Computed values

Calculations on a neutral tungsten-on-molybdenum antisite defect (site 1 of 2) in Mo₂Se₈TaW (space group Pmm2) (24-atom host supercell) with PBE+D3(BJ) (remark: doubtful) yield a density of states within about 0.4 eV of the Fermi level of 0.266 states/eV per atom.
With GGA-PBE, we obtain for a neutral gallium-site vacancy (site 1 of 4) in B₂Ga₄P₅Sb (space group P3m1) (36-atom host supercell) a density of states within about 0.4 eV of the Fermi level of 0.161 states/eV per atom.
Calculations on cadmium substituting for gallium (6-fold site) in Ga₃Pt₂ (space group P-3m1) (3.7% Cd substitution) with r²SCAN yield a density of states within about 0.4 eV of the Fermi level of 0.220 states/eV per atom.
Calculations on N substituting for O (next to 3 Ta) in Na2ZnTaO4 (space group P-6m2) (25% N) with TPSS (remark: doubtful: the average over energy may be far from the value at the Fermi level itself, and can even change the other way) yield a density of states within about 0.4 eV of the Fermi level of 0.057 states/eV per atom.
Calculations on Mn3NiTi2O8 (space group R-3m) with GGA-PBEsol (remark: not the ground state) yield a density of states within about 0.4 eV of the Fermi level of 0.403 states/eV per atom, a spin polarisation near the Fermi level of 14.26 %, a largest spin moment on one atom of 4.263 μB and an energy of mixing from Ni2TiO4 and Mn2TiO4 in the Fd-3m structure of -2 meV/atom.
With DFT-LDA, we obtain for a neutral aluminum-site vacancy (next to 8 Al, 2 Nb and 2 W) in Al₆NbW (space group P4/mmm) (32-atom host supercell) a density of states within about 0.4 eV of the Fermi level of 0.293 states/eV per atom.
With GGA-PBEsol, we obtain for a neutral molybdenum-site vacancy in cubic BaMoO₃ (40-atom host supercell) a density of states within about 0.4 eV of the Fermi level of 0.350 states/eV per atom.
With PBE+D3(BJ), we obtain for S₂Se₂TaW (space group P-6m2) a density of states within about 0.4 eV of the Fermi level of 0.364 states/eV per atom.
With GGA-PBE, we obtain for N substituting for C in HfMoC (space group P3m1) (1 in 9) a density of states within about 0.4 eV of the Fermi level of 0.553 states/eV per atom.
Calculations on Ta substituting for Ti in HfZrTi2Si8 (space group Cm) (25% Ta) with r²SCAN yield a density of states within about 0.4 eV of the Fermi level of 0.300 states/eV per atom.
Calculations on GeMoSi (space group I4mm) with optB88-vdW yield a density of states within about 0.4 eV of the Fermi level of 0.186 states/eV per atom.
Calculations on MoS₄V (space group P-6m2) with DFT-LDA yield a density of states within about 0.4 eV of the Fermi level of 0.404 states/eV per atom, a largest spin moment on one atom of 0.010 μB and a spin polarisation near the Fermi level of -10.74 %.
Calculations on gold substituting for copper in AlCu (space group P6₃/mmc) (12.5% Au substitution) with r²SCAN yield a density of states within about 0.4 eV of the Fermi level of 0.218 states/eV per atom.
With BLYP, we obtain for P substituting for Ge in Si4GeC3 (space group P-43m) (1 in 4) a density of states within about 0.4 eV of the Fermi level of 0.045 states/eV per atom.
Calculations on boron substituting for silicon (next to 3 Ge and 1 Si) in ordered Sn₀.₅Ge₀.₁₂₅Si₀.₃₇₅ (space group R3m) (+1% biaxial strain in the (0001) plane, 1/12 doping) with r²SCAN yield a density of states within about 0.4 eV of the Fermi level of 0.133 states/eV per atom.
With DFT-LDA, we obtain for MoTa₂W₂ (space group I4mm) (biaxially strained by +3% in the (001) plane) a density of states within about 0.4 eV of the Fermi level of 0.581 states/eV per atom.
With GGA-PBE, we obtain for a neutral bismuth-site vacancy in maldonite (Au₂Bi) (24-atom host supercell) a density of states within about 0.4 eV of the Fermi level of 0.335 states/eV per atom.
With GGA-PBEsol, we obtain for a neutral aluminum-on-zirconium antisite defect in Al₄C₅Zr₂ (space group R-3m) (44-atom host supercell) a density of states within about 0.4 eV of the Fermi level of 0.158 states/eV per atom.
Calculations on N substituting for C in Hf2CSn MAX phase (space group P63/mmc) (1 in 8) with TPSS (remark: doubtful) yield a density of states within about 0.4 eV of the Fermi level of 0.320 states/eV per atom.
Calculations on Mg substituting for In (site 2 of 5) in In5As2Sb3 (space group R3m) (20% Mg) with PBE+D3(BJ) (remark: doubtful) yield a density of states within about 0.4 eV of the Fermi level of 0.321 states/eV per atom.
Calculations on cadmium oxide (space group Fm-3m) with LDA (VWN) (remark: doubtful) yield a density of states within about 0.4 eV of the Fermi level of 0.048 states/eV per atom.
In experiments on Fe3Sn (P63/mmc), the ordered moment is 2.27 μB (D0_19, for Fe, 77 K). Calculations on Fe₃Sn (space group P6₃/mmc) with DFT-LDA yield a density of states within about 0.4 eV of the Fermi level of 0.833 states/eV per atom, a spin polarisation near the Fermi level of -25.70 % and a largest spin moment on one atom of 2.208 μB.
Calculations on Se substituting for As in Ca2Y2CAs2 (space group P-6m2) (25% Se) with MS2 (remark: doubtful) yield a density of states within about 0.4 eV of the Fermi level of 0.290 states/eV per atom.
Calculations on a neutral palladium-site vacancy in delafossite CoO₂Pd (28-atom host supercell) with r²SCAN (remark: doubtful) yield a density of states within about 0.4 eV of the Fermi level of 0.281 states/eV per atom.